According to DFT (PBEsol), tetragonal La-Eu-Ca-Mg compound La2EuCaMg2 in I4/mmm has a volume of 33 Å³/atom.
According to DFT (PBEsol), tetragonal S2SeSn4Te in P4mm (remark: doubtful: the gap is so narrow that the bands may be crossed or inverted) has a computed smallest direct gap of 0.191 eV.
At the HSE06 hybrid DFT level, tetragonal calcium gold zinc silicide (CaAuZn2Si) in I4mm (uniaxial [100] strain of -3.6%) shows a lowest optical phonon at the zone centre (negative if imaginary) of 93.07 cm⁻¹.
At the DFT (PBEsol) level, RbPBr6 in C2/m (+1.5% biaxial strain in the (001) plane) shows a lowest optical phonon at the zone centre (negative if imaginary) of 25.99 cm⁻¹.